Computed values

1. [GeCl3(OH)2]- in aqueous media, trigonal-bipyramidal coordination, total spin 0: ωB97M-V/SMD//B3LYP-D4 with no outer waters Ge–Cl Wiberg bond index (min) 0.51, highest Wiberg bond index (WBI) between Ge and Cl 0.78, germanium–hydroxo Wiberg bond order (WBO) 0.74